We ran r2SCAN+rVV10 on Ti3Pb (space group Pm-3m) and found that its N(E) within ~0.2 eV of E_F is 1.331 states/eV per atom and its mean magnitude of the group velocity on the Fermi surface is 1.888 10⁵ m/s.
When palladium(II) selenide (space group R-3m, #166) is calculated with optPBE-vdW, the calculated bandgap energy is 0.00 eV. Experiment gives PdSe (B34, P42/m) a band gap of 0.2 eV (polycrystal, thermal gap, n-type).